Simulation summary

According to B3LYP, CsMg2Zn2As3 (space group Pmmm, #47) has a calculated Eg (direct) of 1.753 eV.
According to M06-SX, Mn2CoMg (space group F-43m, #216) (remark: not the ground state) has a maximum spin magnetic moment on a single atom of 4.222 μB.
According to DFT-LDA, Au5Ag (space group P-62m, #189) has a mean atomic volume of 16.8 Å3/atom.
According to GGA-PBEsol, PtCo4Ni3 (space group Pmm2, #25) (-1% biaxial strain in the (010) plane) has a magnetization M of 1.12 μ_B/atom.
According to GGA-PBEsol, an ultrathin sheet of TiSn3Se8 has a workfunction of 5.70 eV.
At the DFT-LDA level, CrPt (space group P4/mmm, #123) (-3% uniaxial strain along [001]) shows a magnetization M of 0.00 μ_B/atom.
At the DFT-LDA level, HfZrTaS6 (space group P3m1, #156) (on the lattice of HfZrTaSe6) shows a DOS within ~0.2 eV of EF of 0.333 states/eV per atom.
According to GGA-PBEsol, PdTe5 (space group C2/m, #12) (+1% biaxial strain in the (001) plane) (remark: doubtful: it relaxed to a cell whose proportions differ from the given one's by over 8%) has a reflectance at 589 nm of 79.78 %, a refractive index at a wavelength of 589 nm of 1.851, an imaginary refractive index (589 nm) of 5.337, a refractive index at a wavelength of 193 nm of 1.649 and an imaginary refractive index (193 nm) of 1.604.
At the GGA-PBEsol level, K2BaSiSe4 (space group I-42m, #121) shows a CBM effective mass of 0.27 m_e.
According to HSE, MgCd4S3Te2 (space group R3m) (+3% uniaxial strain along [0001]) has a lattice parameter a of 4.292 Å, a cell length c of 54.92 Å, a ρ of 4.693 g cm⁻³, an average distance from each atom to its closest neighbor of 2.631 Å, a minimum first-shell coordination distance d_min of S of 2.563 Å and a d_max from S to its first coordination shell of 2.613 Å.
At the GGA-PBEsol level, Ag7Cu (space group P4/mmm, #123) (+2% biaxial strain in the (110) plane) shows a mean atomic volume of 16.2 Å3/atom.
According to HSE, AlBAs2 (space group R3m, #160) has a calculated band gap of 1.36 eV.
At the HSE level, ZrGeSi4N8 (space group I-4, #82) shows a formation energy from the elements of -0.95 eV/atom.
According to r²SCAN, Ta4CoNi (space group Cmme, #67) has a calculated band gap of 0.00 eV.
At the GGA-PBEsol level, CoNi2Sb8 (space group P-1, #2) shows a lowest optical-branch frequency at the BZ center (negative for an imaginary mode) of 49.51 cm^-1.
According to MACE-MPA-0 (machine-learned potential), MnFePtCo (space group Imm2) has a Debye temperature derived from elastic moduli of 379.8 K.